First-principles data

GaGeO3 (R-3, rhombohedral)
functional: r²SCAN
mass density: 6.51 g cm⁻³
energy relative to competing phases: 430 meV/atom
atomisation energy per atom: 4.48 eV/atom

TaRhSi (Pnma, orthorhombic)
functional: r²SCAN
mass density: 11.92 g cm⁻³
energy relative to competing phases: -150 meV/atom
atomisation energy per atom: 6.88 eV/atom
electronic density of states at the Fermi level N(E_F): 0.17 per eV per atom

Cu2ZnGeTeS3 (Cm, monoclinic)
functional: r²SCAN
mass density: 4.96 g cm⁻³
energy relative to competing phases: 52 meV/atom
atomisation energy per atom: 3.47 eV/atom

Sc5SbS4 (Immm)
functional: r²SCAN+rVV10
mass density: 4.14 g cm⁻³
energy relative to competing phases: 79 meV/atom
atomisation energy per atom: 5.50 eV/atom
electronic density of states at the Fermi level N(E_F): 0.49 per eV per atom

Hf5GaSn3 (P63/mcm, hexagonal)
functional: r²SCAN
mass density: 11.78 g cm⁻³
energy relative to competing phases: -57 meV/atom
atomisation energy per atom: 5.47 eV/atom
electronic density of states at the Fermi level N(E_F): 0.53 per eV per atom

Nb2Ni7 (C2/m, monoclinic)
functional: r²SCAN
mass density: 9.27 g cm⁻³
energy relative to competing phases: 8 meV/atom
atomisation energy per atom: 5.29 eV/atom
electronic density of states at the Fermi level N(E_F): 0.66 per eV per atom

Pb2MnReO6 (C2/m)
functional: r²SCAN
mass density: 9.63 g cm⁻³
energy relative to competing phases: 45 meV/atom
atomisation energy per atom: 4.94 eV/atom
electronic density of states at the Fermi level N(E_F): 0.25 per eV per atom

ZnAlPS (R3m, rhombohedral)
functional: r²SCAN
mass density: 3.20 g cm⁻³
energy relative to competing phases: 23 meV/atom
atomisation energy per atom: 3.70 eV/atom

Dy5CoBi2 (Pnma)
functional: r²SCAN+rVV10
mass density: 10.03 g cm⁻³
electronic density of states at the Fermi level N(E_F): 0.59 per eV per atom

CaSc8In23 (P4/mmm, tetragonal)
functional: r²SCAN
mass density: 6.88 g cm⁻³
energy relative to competing phases: 34 meV/atom
atomisation energy per atom: 3.20 eV/atom
electronic density of states at the Fermi level N(E_F): 0.45 per eV per atom

Hf7N (R-3, rhombohedral)
functional: r²SCAN
mass density: 13.12 g cm⁻³
energy relative to competing phases: 96 meV/atom
atomisation energy per atom: 6.60 eV/atom
electronic density of states at the Fermi level N(E_F): 0.94 per eV per atom

Mg5Au3 (I4/mcm)
functional: r²SCAN
mass density: 7.90 g cm⁻³
energy relative to competing phases: -6 meV/atom
atomisation energy per atom: 2.90 eV/atom
electronic density of states at the Fermi level N(E_F): 0.18 per eV per atom

MgCdSi2P4 (I-4, tetragonal)
functional: r²SCAN
mass density: 3.13 g cm⁻³
atomisation energy per atom: 3.62 eV/atom

LN-type zinc tin trioxide
functional: r²SCAN
mass density: 6.84 g cm⁻³
energy relative to competing phases: 32 meV/atom
atomisation energy per atom: 4.36 eV/atom

Li11Sr (I41/amd, tetragonal)
functional: r²SCAN
mass density: 0.93 g cm⁻³
energy relative to competing phases: 9 meV/atom
atomisation energy per atom: 1.59 eV/atom
electronic density of states at the Fermi level N(E_F): 0.52 per eV per atom

Zr3O (P6322, hexagonal)
functional: r²SCAN
mass density: 6.70 g cm⁻³
energy relative to competing phases: 7 meV/atom
atomisation energy per atom: 6.49 eV/atom
electronic density of states at the Fermi level N(E_F): 0.69 per eV per atom

Y2Sc2Ga2O (I4/mmm)
functional: r²SCAN
mass density: 4.95 g cm⁻³
energy relative to competing phases: -59 meV/atom
atomisation energy per atom: 5.01 eV/atom
electronic density of states at the Fermi level N(E_F): 0.21 per eV per atom

BaPd2Ga (Pmmn, orthorhombic)
functional: r²SCAN
mass density: 7.37 g cm⁻³
energy relative to competing phases: -4 meV/atom
atomisation energy per atom: 4.00 eV/atom
electronic density of states at the Fermi level N(E_F): 0.33 per eV per atom

BaPd2Zn3 (Cmcm, orthorhombic)
functional: r²SCAN
mass density: 7.59 g cm⁻³
energy relative to competing phases: -5 meV/atom
atomisation energy per atom: 2.97 eV/atom
electronic density of states at the Fermi level N(E_F): 0.50 per eV per atom

Ag5Au3S4 (P1, triclinic)
functional: r²SCAN
mass density: 7.68 g cm⁻³
atomisation energy per atom: 3.14 eV/atom

V64RhAl31C32 (P-6m2, hexagonal)
functional: GGA-PBEsol
mass density: 5.09 g cm⁻³
energy relative to competing phases: 9 meV/atom
electronic density of states at the Fermi level N(E_F): 0.59 per eV per atom

Sr5CdNb36O96 (C2, monoclinic)
functional: r²SCAN
mass density: 5.07 g cm⁻³
energy relative to competing phases: 20 meV/atom
atomisation energy per atom: 6.66 eV/atom

Y4C5 (Pmc21, orthorhombic)
functional: r²SCAN
mass density: 4.77 g cm⁻³
energy relative to competing phases: -2 meV/atom
atomisation energy per atom: 6.53 eV/atom
electronic density of states at the Fermi level N(E_F): 0.29 per eV per atom

Ba4YbSn11O16 (Pm, monoclinic), non-spin-polarized
functional: r²SCANh
mass density: 6.09 g cm⁻³